DFT results

(010) monoclinic SrMn2F6 surface (space group C2/m), d_slab = 6.1 Å by r2SCAN+rVV10 (remark: not the ground state; doubtful: it includes the strain energy of another functional's geometry) → E_surf 0.6 J/m2